RPBE//rev-vdW-DF2 predicts that the reaction CHNH* → CNH* + H* on Ru(10-11) (remark: not checked against measurements) has an energy change of the surface reaction, each species adsorbed on its own of -0.02 eV.
HSE06-D3(BJ)//r2SCAN+rVV10 predicts that the reaction MoF6 → MoF5* + F* (opening one of the surface's Si-N bonds) on amorphous Si2N2O with 1.7 NH2, 3.4 OH and 3.4 NH per nm² (1.18 nm² cell) (remark: not checked against measurements; its edge-sharing tetrahedra may be unusually reactive; one patch of a glass that a learned potential made; the slab has a lower form) has a reaction energy before product desorption, relative to the separated reactants of -1.57 eV.
rev-vdW-DF2//r2SCAN+rVV10 predicts that the reaction hexyne → C6H10* (in which its C bonds to the surface's O; hexyne = 3-hexyne) on amorphous MoO₃ with 4.1 OH/nm² (model of the native oxide on Mo) (slab cell with a surface area of 1.46 nm²) (remark: not checked against measurements; one patch of a glass that a learned potential made; the path was followed in a higher electronic state) has a reaction energy before product desorption, relative to the separated reactants of -1.60 eV.
r2SCAN+rVV10//rev-vdW-DF2 gives the surface reaction HCN(ads) → CH(ads) + N(ads) on TiN(100) with mixed N/Ti termination (remark: not checked against measurements) an energy change of the surface reaction, each species adsorbed on its own of 1.76 eV.
RPBE//r2SCAN+rVV10 predicts that the reaction Et2S → C2H5S* + C2H5* (Et2S = diethyl sulfide) on bare Mo(110) slab (slab cell with a surface area of 1.12 nm²) (remark: not checked against measurements) has a reaction energy before product desorption, relative to the separated reactants of -1.93 eV.
optB88-vdW//rev-vdW-DF2 gives the reaction Al(EtCp)(CH3)2* → Al(CH3)2* + (EtCp)* on Al/Ni-terminated NiAl(110) (remark: this method puts whole depositions too far uphill) an energy change of the surface reaction, each species adsorbed on its own of -0.31 eV.
RPBE//r2SCAN+rVV10 predicts that the reaction Al(CH3)3(g) → Al(CH3)2* + CH3* (dissociative adsorption) at the two atoms of one dimer (bare Si and bare Si) on otherwise Cl-covered Si(001)-2×1 (2.36 nm² cell) (remark: not checked against measurements) has a reaction energy relative to the separated reactants of -1.72 eV.
r2SCAN+rVV10//rev-vdW-DF2 gives the reaction CH2C* → CHC* + H* on Si-terminated ZrSi2(021) (axes c < a < b) (remark: not checked against measurements) an energy change of the surface reaction, each species adsorbed on its own of -0.14 eV.
RPBE//r2SCAN+rVV10 predicts that the reaction RuCp2 → C10H9Ru* + H* (by C-H scission; RuCp2 = bis(cyclopentadienyl)ruthenium) on bare Cu(111) slab (slab cell with a surface area of 0.88 nm²) (remark: not checked against measurements) has a reaction energy before product desorption, relative to the separated reactants, with the surface annealed of 1.32 eV.
r2SCAN+rVV10//rev-vdW-DF2 gives the reaction NH3* + F* → NH2* + HF* on Si-terminated NiSi2(111) (remark: not checked against measurements) an energy change of the surface reaction, each species adsorbed on its own of 1.52 eV.
rev-vdW-DF2 predicts that the reaction Al(CH3CH(CH2)CH3)2* + Co(tmeda)Cl2* → Al(CH3CH(CH2)CH3)2Cl* + Co(tmeda)Cl* on Al/Co-terminated CoAl(110) (tmeda: tetramethylethylenediamine) (remark: this method puts whole depositions too far uphill) has an energy change of the surface reaction, each species adsorbed on its own of -0.66 eV.
optB88-vdW//r2SCAN+rVV10 gives the reaction HfCl4 → HfCl3* + Cl* at a full inhibitor layer of (dimethylamino)trimethylsilane (bound by SiMe3(NMe2) → SiC5H14N* + ½ H2; 2.0 per nm²) on bare W(110) slab (slab cell with a surface area of 1.48 nm²) (remark: not checked against measurements; the inhibitors move aside, over an unknown barrier) a reaction energy before product desorption, relative to the separated reactants of -1.36 eV.
HSE06-D3(BJ)//r2SCAN+rVV10 predicts that the etch step *GeF + *O + HF(g) + H2O(g) → *GeF-F + *O-H + H2O(g) (HF splitting its H-F bond over GeF and O, with H2O as the proton's relay) on (110)-oriented rutile GeO₂ whose fluorinated surface holds 5.6 terminal and 5.6 bridging F ligands per square nanometre (A = 1.07 nm² per surface cell) (remark: not checked against measurements; other bonds change too; sensitive to the slab's thickness) has a reaction energy at infinite separation of both reactants and products of 1.18 eV, a final-state energy before desorption, relative to the separated reactants of 1.09 eV and an E_des of the gaseous product of 0.09 eV.
RPBE//rev-vdW-DF2 gives BH* → B* + H* on F-precovered Rh(111) (13.9 F/nm²) (lateral cell area: 1.01 nm²) (remark: not checked against measurements; an adsorbed state may be short-lived; an adsorbed atom has sunk below the surface) an energy change of the surface reaction, each species adsorbed on its own of 1.39 eV.
optB88-vdW//rev-vdW-DF2 predicts that the reaction Al(CH3)2(Cp)* → Al(CH3)(Cp)* + CH3* on Al/Sc-terminated Al3Sc(111) (remark: this method puts whole depositions too far uphill) has an energy change of the surface reaction, each species adsorbed on its own of -0.02 eV.
r2SCAN+rVV10 predicts that the reaction N-H* + Si(nPr)(OMe)3 → N-Si(nPr)(OMe)2* + MeOH (Si(nPr)(OMe)3 = trimethoxy(propyl)silane) on non-crystalline Si₃N₄ with 4.3 surface NH₂ and 4.3 surface NH per square nanometer (slab cell with a surface area of 1.16 nm²) (remark: not checked against measurements; its edge-sharing tetrahedra may be unusually reactive; one patch of a glass that a learned potential made; the slab has a lower form) has a reaction energy before product desorption, relative to the separated reactants of -0.67 eV, a reaction energy including product desorption, relative to the separated reactants of -0.14 eV and a by-product desorption energy of 0.53 eV.
HSE06-D3(BJ)//r2SCAN+rVV10 gives the reaction O-H* + MoF6 → O-MoF5* + HF (with that O pulled off the surface) on amorphous HfO2 with 6.7 OH per nm² (1.19 nm² cell) (remark: not checked against measurements; one patch of a glass that a learned potential made; other bonds change too) a reaction energy before product desorption, relative to the separated reactants of -2.33 eV, a reaction energy including product desorption, relative to the separated reactants of -1.60 eV and a by-product desorption energy of 0.73 eV.
RPBE//rev-vdW-DF2 predicts that the reaction H2* → 2 H* on Si-terminated tetragonal MoSi2(112) precovered with 12.1 Si per nm² (lateral cell area: 1.24 nm²) (remark: not checked against measurements; the surface itself rearranges; the layer rearranges into a lower form than its reference) has an energy change of the surface reaction, each species adsorbed on its own of -1.01 eV.
r2SCAN+rVV10 gives the reaction O-H* + HfCp(NMe2)3 → O-Hf(C5H5)(NMe2)2* + HNMe2 (HfCp(NMe2)3 = (cyclopentadienyl)tris(dimethylamido)hafnium) on methylated amorphous SiO₂ with 2.8 Si-CH₃/nm² and 1.4 OH/nm² (model of SiOCH) (slab cell with a surface area of 1.45 nm²) (remark: not checked against measurements; one patch of a glass that a learned potential made; the slab may have a lower form) a reaction energy before product desorption, relative to the separated reactants of -2.14 eV, a reaction energy including product desorption, relative to the separated reactants of -1.51 eV and a by-product desorption energy of 0.63 eV.
r2SCAN on r2SCAN+rVV10 geometries gives the reaction Al-O + H2O → Al-OH + H-O of one molecule with one Al-O bond in MgAl₂O₄ in the amorphous state (one 1.75 Å bond screened for low product energy, nearest neighbours 4 O for the attacked Al and 2 Al plus 1 Mg for the leaving O, whose remaining bonds lie 96° and 132° from this one) (remark: the same calculation in r2SCAN+rVV10 missed its lab check on reaction energies; a learned potential made the glass; other bonds change too; the search is unsure in glasses with a metal; the molecule falls apart with no barrier; the attacked bond doesn't fully break; includes a lasting rearrangement of the glass) a ΔE_rxn (vs. free molecule + empty glass, negative = favourable) of -1.02 eV.
optB88-vdW//rev-vdW-DF2 predicts that the loss of the N(CH₃)₂ ligand from Al(N(CH₃)₂)(CH₃)* to form Al(CH₃)* and N(CH₃)₂* on the Al-terminated (110) surface of Al₃Ti (remark: this method puts whole depositions too far uphill) has an energy change of the surface reaction, each species adsorbed on its own of 0.27 eV.
r2SCAN+rVV10 predicts that the reaction Cl* + AlMe2* → AlMe2Cl (ligand's removal by a reducing agent's fragment; following AlMe2Cl → AlMe2* + Cl*; the grafted Al is bonded to three Ir of the surface) on uncovered Ir(111) surface (lateral cell area of 1.02 nm²) (remark: not checked against measurements) has an overall reaction energy, products separated of 2.35 eV, a reaction energy ΔE before by-product desorption, products adsorbed of -0.06 eV and a product desorption energy of 2.41 eV.
optB88-vdW//rev-vdW-DF2 predicts that CHOH* dissociation to CH* + OH* on β-Mo₂N(001) (Mo/N termination) (remark: not checked against measurements; the program warned about an electronic state) has an energy change of the surface reaction, each species adsorbed on its own of -1.70 eV.
HSE06-D3(BJ)//r2SCAN+rVV10 gives the reaction Ru(dmbd)(CO)2* + H2 → Ru(dmbd)(CO)(H2)* + CO on TiO₂ (amorphous, 4.1 OH/nm²) with the adsorbate from Ru(dmbd)(CO)₃ → Ru(dmbd)(CO)₂* + CO (slab cell with a surface area of 1.46 nm²) (remark: not checked against measurements; one patch of a glass that a learned potential made) a reaction energy before product desorption, relative to the separated reactants of 1.12 eV, a reaction energy including product desorption, relative to the separated reactants of 1.32 eV and a by-product desorption energy of 0.19 eV.